Simulation summary

GGA-PBEsol run on Zr-Ag-Zn compound Zr4AgZn (space group P4/mmm) (remark: without LO-TO splitting) finished: highest zone-center phonon frequency = 200 cm⁻¹